DFT results

We ran harmonic transition-state theory on rev-vdW-DF2 on the reaction IrCp(CO)2* → IrCp(CO)* + CO* on Si-terminated IrSi(011) (axes b < a < c) (remark: this method missed its lab check on barriers) and found that its log10 of the forward rate constant in s⁻¹ (200 °C) is 11.5, its log10 of the forward rate constant in s⁻¹ (300 °C) is 11.9, its log10 of the forward rate constant in s⁻¹ (400 °C) is 12.1, its log10 of the backward rate constant in s⁻¹ (300 °C, per site at unit coverages) is 8.8 and its log10 of the reaction probability per collision from the gas (300 °C) is 0.0.

We ran harmonic transition-state theory on optB88-vdW//rev-vdW-DF2 on H abstraction from adsorbed SiH₃OC(CH₃)(CHC(CH₃)(O)), giving SiH₂OC(CH₃)(CHC(CH₃)(O))* + H*, on Mo(110) (remark: the same calculation in rev-vdW-DF2 missed its lab check on barriers; a lower, chelated state may have been missed; it probably has a faster way to split) and found that its log10 of the forward rate constant in s⁻¹ (200 °C) is 12.9, its log10 of the forward rate constant in s⁻¹ (300 °C) is 13.0 and its log10 of the forward rate constant in s⁻¹ (400 °C) is 13.1.

We ran harmonic transition-state theory on RPBE//rev-vdW-DF2 on the reaction Ti(N(CH3)2)2Cl2* → Ti(N(CH3)2)2Cl* + Cl* on Al-terminated Al3Ti(110) and found that its log10 of the forward rate constant in s⁻¹ (200 °C) is 9.1, its log10 of the forward rate constant in s⁻¹ (300 °C) is 9.8, its log10 of the forward rate constant in s⁻¹ (400 °C) is 10.4, its log10 of the backward rate constant in s⁻¹ (300 °C, per site at unit coverages) is 6.5 and its log10 of the reaction probability per collision from the gas (300 °C) is -11.1.

When the reaction NH* → H* + N* on Al-terminated Al3Ta(110) is calculated with harmonic transition-state theory on rev-vdW-DF2 (remark: this method missed its lab check on barriers), the log10 of the forward rate constant in s⁻¹ (200 °C) is -2.8, the log10 of the forward rate constant in s⁻¹ (300 °C) is 0.1, the log10 of the forward rate constant in s⁻¹ (400 °C) is 2.1 and the log10 of the backward rate constant in s⁻¹ (300 °C, per site at unit coverages) is 7.4.

When dissociation of adsorbed TiCl₃ into TiCl₂* and Cl* on Si-terminated C54 TiSi₂(111) is calculated with harmonic transition-state theory on RPBE//rev-vdW-DF2 (remark: the saddle has no imaginary mode on a rigid slab; an earlier saddle may be higher; the saddle is mainly another motion than the bond's breaking), the log10 of the forward rate constant in s⁻¹ (200 °C) is 7.7, the log10 of the forward rate constant in s⁻¹ (300 °C) is 8.5, the log10 of the forward rate constant in s⁻¹ (400 °C) is 9.0 and the log10 of the backward rate constant in s⁻¹ (300 °C, per site at unit coverages) is 10.0.

We ran harmonic transition-state theory on optB88-vdW//rev-vdW-DF2 on Ni(CH₂CHCH₂)(CH₂CHCH)* dissociation into Ni(CH₂CHCH₂)* and CH₂CHCH* on Ni(111) (remark: the same calculation in rev-vdW-DF2 missed its lab check on barriers; the saddle has no imaginary mode on a rigid slab) and found that its log10 of the forward rate constant in s⁻¹ (200 °C) is 7.1, its log10 of the forward rate constant in s⁻¹ (300 °C) is 7.9, its log10 of the forward rate constant in s⁻¹ (400 °C) is 8.6 and its log10 of the backward rate constant in s⁻¹ (300 °C, per site at unit coverages) is 10.0.

We ran harmonic transition-state theory on r2SCAN+rVV10//rev-vdW-DF2 on the Ta(NH₃)F₂*-to-Ta(NH₂)(HF)F* step on an ε-TaN(101̄1) slab terminated by N atoms (remark: the same calculation in rev-vdW-DF2 missed its lab check on barriers; only an estimate, as no saddle converged; further bonds break past the saddle) and found that its log10 of the forward rate constant in s⁻¹ (200 °C) is -10.0, its log10 of the forward rate constant in s⁻¹ (300 °C) is -5.9, its log10 of the forward rate constant in s⁻¹ (400 °C) is -3.1 and its log10 of the backward rate constant in s⁻¹ (300 °C) is 4.2.

We ran harmonic transition-state theory on optB88-vdW//rev-vdW-DF2 on the reaction SiH2OC(CH3)(CHC(CH3)(O))* → acac* + SiH2* on Ru(0001) (acac: acetylacetonate) (remark: the same calculation in rev-vdW-DF2 missed its lab check on barriers) and found that its log10 of the forward rate constant in s⁻¹ (200 °C) is 7.8, its log10 of the forward rate constant in s⁻¹ (300 °C) is 8.9, its log10 of the forward rate constant in s⁻¹ (400 °C) is 9.6 and its log10 of the backward rate constant in s⁻¹ (300 °C, per site at unit coverages) is 8.7.

We ran harmonic transition-state theory on rev-vdW-DF2 on MoO(OH)Cl₂(a) → MoO₂Cl₂(a) + H(a) on the Si-terminated (112) face of the tetragonal polymorph of MoSi₂ (remark: this method missed its lab check on barriers) and found that its log10 of the forward rate constant in s⁻¹ (200 °C) is 1.1, its log10 of the forward rate constant in s⁻¹ (300 °C) is 3.2, its log10 of the forward rate constant in s⁻¹ (400 °C) is 4.7 and its log10 of the backward rate constant in s⁻¹ (300 °C, per site at unit coverages) is 0.3.

When the reaction BO* → B* + O* on Ir(211) is calculated with harmonic transition-state theory on RPBE//rev-vdW-DF2 (remark: the barrier may be too low, as DFT didn't follow the whole path), the log10 of the forward rate constant in s⁻¹ (200 °C) is -3.6, the log10 of the forward rate constant in s⁻¹ (300 °C) is -0.8, the log10 of the forward rate constant in s⁻¹ (400 °C) is 1.2 and the log10 of the backward rate constant in s⁻¹ (300 °C, per site at unit coverages) is 0.5.

We ran harmonic transition-state theory on rev-vdW-DF2 on the reaction AlH(CH3)2* → Al(CH3)2* + H* on Al-terminated θ-CuAl2(001) precovered with 6.8 CH3 per nm² (1.46 nm² surface supercell) (remark: this method missed its lab check on clean surfaces' barriers; the surface itself rearranges; the layer rearranges into a higher form than its reference, and a lower one may exist; the barrier may be too high, as the path starts above the reactants' lowest state) and found that its log10 of the forward rate constant in s⁻¹ (200 °C) is 6.7, its log10 of the forward rate constant in s⁻¹ (300 °C) is 7.8, its log10 of the forward rate constant in s⁻¹ (400 °C) is 8.5 and its log10 of the backward rate constant in s⁻¹ (300 °C, per site at unit coverages) is 9.8.

When the elementary step SiH₃CH₃* → CH₃* + SiH₃* on NiSi(111) with mixed Ni/Si termination is calculated with harmonic transition-state theory on rev-vdW-DF2 (remark: this method missed its lab check on barriers), the log10 of the forward rate constant in s⁻¹ (200 °C) is -2.2, the log10 of the forward rate constant in s⁻¹ (300 °C) is 0.2, the log10 of the forward rate constant in s⁻¹ (400 °C) is 1.9, the log10 of the backward rate constant in s⁻¹ (300 °C, per site at unit coverages) is -9.8 and the log10 of the reaction probability per collision from the gas (300 °C) is -11.5.

When the decomposition AlH₂* → AlH* + H* over Al-terminated γ-TiAl(110) is calculated with harmonic transition-state theory on r2SCAN+rVV10//rev-vdW-DF2 (remark: the same calculation in rev-vdW-DF2 missed its lab check on barriers; no saddle was found on the path; the slab's lower magnetic state isn't used), the log10 of the forward rate constant in s⁻¹ (200 °C) is 13.0, the log10 of the forward rate constant in s⁻¹ (300 °C) is 13.1, the log10 of the forward rate constant in s⁻¹ (400 °C) is 13.1 and the log10 of the backward rate constant in s⁻¹ (300 °C, per site at unit coverages) is 7.5.

When the dissociation of adsorbed MoNCl₃ into adsorbed MoCl₃ and N on Mo/N-terminated β-Mo₂N(001) is calculated with harmonic transition-state theory on optB88-vdW//rev-vdW-DF2 (remark: the same calculation in rev-vdW-DF2 missed its lab check on barriers; a lower path, on which other bonds change too, may exist; a much lower path may exist), the log10 of the forward rate constant in s⁻¹ (200 °C) is -4.6, the log10 of the forward rate constant in s⁻¹ (300 °C) is -1.5, the log10 of the forward rate constant in s⁻¹ (400 °C) is 0.8 and the log10 of the backward rate constant in s⁻¹ (300 °C, per site at unit coverages) is 1.2.

When the reaction SiH2Cl2* → SiH2Cl* + Cl* on Si-terminated PtSi(011) (axes b < a < c) is calculated with harmonic transition-state theory on rev-vdW-DF2 (remark: this method missed its lab check on barriers), the log10 of the forward rate constant in s⁻¹ (200 °C) is 7.9, the log10 of the forward rate constant in s⁻¹ (300 °C) is 8.7, the log10 of the forward rate constant in s⁻¹ (400 °C) is 9.2, the log10 of the backward rate constant in s⁻¹ (300 °C, per site at unit coverages) is -2.6 and the log10 of the reaction probability per collision from the gas (300 °C) is -4.2.

We ran harmonic transition-state theory on rev-vdW-DF2 on the surface reaction Ir(CH₂CHCH₂)₃(ads) + H(ads) → Ir(CH₂CHCH₂)₂(ads) + CH₃CHCH₂(ads) on Al/Ir-terminated IrAl(110) (remark: this method missed its lab check on barriers; only an estimate, as no saddle converged) and found that its log10 of the forward rate constant in s⁻¹ (200 °C, per site at unit coverages) is 3.9, its log10 of the forward rate constant in s⁻¹ (300 °C, per site at unit coverages) is 5.5 and its log10 of the forward rate constant in s⁻¹ (400 °C, per site at unit coverages) is 6.6.

We ran harmonic transition-state theory on RPBE//rev-vdW-DF2 on the reaction RhH(PF3)4* → RhH(PF3)3* + PF3* on Si-terminated MnP-type RhSi(011) (axes b < a < c) precovered with 5.1 I per nm² (1.58 nm² surface supercell) (remark: the layer rearranges into a higher form than its reference, and a lower one may exist; the search may have missed a lower arrangement of the layer; may be too fast, as any rise to the separated fragments isn't counted; the reactant is unbound in this method, so this means little) and found that its log10 of the forward rate constant in s⁻¹ (200 °C) is -12.8, its log10 of the forward rate constant in s⁻¹ (300 °C) is -8.3 and its log10 of the forward rate constant in s⁻¹ (400 °C) is -5.2.

When CH₃CH* decomposition to CH₃* and CH* over the Si-terminated (210) facet of HfSi (lattice parameters ordered b < c < a) is calculated with harmonic transition-state theory on RPBE//rev-vdW-DF2, the log10 of the forward rate constant in s⁻¹ (200 °C) is -1.2, the log10 of the forward rate constant in s⁻¹ (300 °C) is 1.5, the log10 of the forward rate constant in s⁻¹ (400 °C) is 3.4 and the log10 of the backward rate constant in s⁻¹ (300 °C, per site at unit coverages) is 6.1.

When SiF₂N(CH₃)₂* dissociation to N(CH₃)₂* + SiF₂* over the Ru/Si-terminated CsCl-type RuSi(110) slab is calculated with harmonic transition-state theory on r2SCAN+rVV10//rev-vdW-DF2 (remark: the same calculation in rev-vdW-DF2 missed its lab check on barriers), the log10 of the forward rate constant in s⁻¹ (200 °C) is 0.7, the log10 of the forward rate constant in s⁻¹ (300 °C) is 3.0, the log10 of the forward rate constant in s⁻¹ (400 °C) is 4.7 and the log10 of the backward rate constant in s⁻¹ (300 °C, per site at unit coverages) is 10.6.

We ran harmonic transition-state theory on RPBE//rev-vdW-DF2 on the reaction CCN* → C2* + N* on Si-terminated TaSi2(10-12) (remark: the surface itself rearranges) and found that its log10 of the forward rate constant in s⁻¹ (200 °C) is 0.3, its log10 of the forward rate constant in s⁻¹ (300 °C) is 2.5, its log10 of the forward rate constant in s⁻¹ (400 °C) is 4.0 and its log10 of the backward rate constant in s⁻¹ (300 °C, per site at unit coverages) is 0.0.

We ran harmonic transition-state theory on RPBE//rev-vdW-DF2 on the reaction CH3CH(CH)NC(CH3)NCH(CH2)CH3* + O* → CH3CH(CH)NC(CH3)NCH(CH)CH3* + OH* on Co(0001) (remark: the barrier may be far too high, as the path may not begin at the reactant's lowest pose) and found that its log10 of the forward rate constant in s⁻¹ (200 °C, per site at unit coverages) is 0.6, its log10 of the forward rate constant in s⁻¹ (300 °C, per site at unit coverages) is 2.9, its log10 of the forward rate constant in s⁻¹ (400 °C, per site at unit coverages) is 4.4 and its log10 of the backward rate constant in s⁻¹ (300 °C, per site at unit coverages) is 2.9.

When the reaction CCCC* → 2 C2* on Si-terminated NiSi2(111) is calculated with harmonic transition-state theory on RPBE//rev-vdW-DF2 (remark: the surface itself rearranges), the log10 of the forward rate constant in s⁻¹ (200 °C) is 5.6, the log10 of the forward rate constant in s⁻¹ (300 °C) is 7.0, the log10 of the forward rate constant in s⁻¹ (400 °C) is 8.0 and the log10 of the backward rate constant in s⁻¹ (300 °C, per site at unit coverages) is 8.1.

When the reaction Rh(chd)* + O* → Rh(cyclo[CH2CHCHCHCHCH])* + OH* on Rh(111) (chd: 1,3-cyclohexadiene) is calculated with harmonic transition-state theory on rev-vdW-DF2 (remark: this method missed its lab check on barriers), the log10 of the forward rate constant in s⁻¹ (200 °C, per site at unit coverages) is 3.9, the log10 of the forward rate constant in s⁻¹ (300 °C, per site at unit coverages) is 5.5, the log10 of the forward rate constant in s⁻¹ (400 °C, per site at unit coverages) is 6.6 and the log10 of the backward rate constant in s⁻¹ (300 °C, per site at unit coverages) is 4.1.

When AlH(CH₃)₂I* + ScI₂* → AlH(CH₃)I* + Sc(CH₃)I₂* on Al₃Sc(111) (Al/Sc termination) is calculated with harmonic transition-state theory on optB88-vdW//rev-vdW-DF2 (remark: the same calculation in rev-vdW-DF2 missed its lab check on barriers; close to its periodic image, so may depend on the cell's size; only an estimate, as no saddle converged), the log10 of the forward rate constant in s⁻¹ (200 °C, per site at unit coverages) is 10.9, the log10 of the forward rate constant in s⁻¹ (300 °C, per site at unit coverages) is 11.2, the log10 of the forward rate constant in s⁻¹ (400 °C, per site at unit coverages) is 11.5 and the log10 of the backward rate constant in s⁻¹ (300 °C, per site at unit coverages) is 9.2.

When CCO* dissociation to C2* + O* at the (111) surface of platinum is calculated with harmonic transition-state theory on RPBE//rev-vdW-DF2, the log10 of the forward rate constant in s⁻¹ (200 °C) is -32.3, the log10 of the forward rate constant in s⁻¹ (300 °C) is -24.6, the log10 of the forward rate constant in s⁻¹ (400 °C) is -19.1 and the log10 of the backward rate constant in s⁻¹ (300 °C, per site at unit coverages) is 0.4.

We ran harmonic transition-state theory on rev-vdW-DF2 on CH₂C(O)CHC(O)O* dissociation to CH₂C(O)CHCO* + O* at the (111) surface of copper (remark: this method missed its lab check on barriers) and found that its log10 of the forward rate constant in s⁻¹ (200 °C) is 2.1, its log10 of the forward rate constant in s⁻¹ (300 °C) is 4.1, its log10 of the forward rate constant in s⁻¹ (400 °C) is 5.6 and its log10 of the backward rate constant in s⁻¹ (300 °C, per site at unit coverages) is 11.2.

When the surface reaction Al(CH₃)₂ClF_ads → Al(CH₃)ClF_ads + CH₃_ads on RuAl(100), Al termination is calculated with harmonic transition-state theory on optB88-vdW//rev-vdW-DF2 (remark: the same calculation in rev-vdW-DF2 missed its lab check on barriers), the log10 of the forward rate constant in s⁻¹ (200 °C) is 5.9, the log10 of the forward rate constant in s⁻¹ (300 °C) is 6.9, the log10 of the forward rate constant in s⁻¹ (400 °C) is 7.6 and the log10 of the backward rate constant in s⁻¹ (300 °C, per site at unit coverages) is 6.9.

We ran harmonic transition-state theory on r2SCAN+rVV10//rev-vdW-DF2 on the surface reaction Co(PF₃)₂_ads → Co(PF₃)_ads + PF₃_ads on CoSi₂(111), Si termination (remark: the same calculation in rev-vdW-DF2 missed its lab check on barriers) and found that its log10 of the forward rate constant in s⁻¹ (200 °C) is 3.5, its log10 of the forward rate constant in s⁻¹ (300 °C) is 5.1, its log10 of the forward rate constant in s⁻¹ (400 °C) is 6.3 and its log10 of the backward rate constant in s⁻¹ (300 °C, per site at unit coverages) is -1.9.

We ran harmonic transition-state theory on r2SCAN+rVV10//rev-vdW-DF2 on the reaction ZrI3* → ZrI2* + I* on Si-terminated ZrSi2(021) (axes c < a < b) (remark: the same calculation in rev-vdW-DF2 missed its lab check on barriers) and found that its log10 of the forward rate constant in s⁻¹ (200 °C) is 7.1, its log10 of the forward rate constant in s⁻¹ (300 °C) is 8.0, its log10 of the forward rate constant in s⁻¹ (400 °C) is 8.7 and its log10 of the backward rate constant in s⁻¹ (300 °C, per site at unit coverages) is 5.9.